Simulation summary

defect complex of Cu_Ga and H near the interface of amorphous SiO2 on amorphous InGaZnO4, 2.8 Å from interface 1 on the amorphous InGaZnO4 side
functional: r²SCAN
remark: one site in one model; includes a wider rearrangement of the stack; not checked against measurements
binding energy (positive if bound) relative to a free H atom (charge -1 before and after): 2.97 eV
binding energy (positive if bound) relative to a free H atom (Fermi level at mid-gap of amorphous InGaZnO4): 4.17 eV
binding energy (positive if bound) relative to a free H atom (Fermi level at the CBM of amorphous InGaZnO4): 3.41 eV